formula, symmetry, case, functional, remark, isotropic ⁶⁹Ga hyperfine coupling a [MHz], axial ⁶⁹Ga hyperfine coupling b (A∥ = a + 2b) [MHz]
wurtzite GaN, P63mc, "Zn on Ga's site next to a vacancy of N, charge +1, spin 1/2, about Cs symmetry, nucleus: Ga with 3 N at 1.89 Å, 3.51 Å from the atom with the most spin", DD-PBE0 on HSE06 geometries, this charge is never the stable one; the isotropic part lacks core polarization, 26.8, 24.6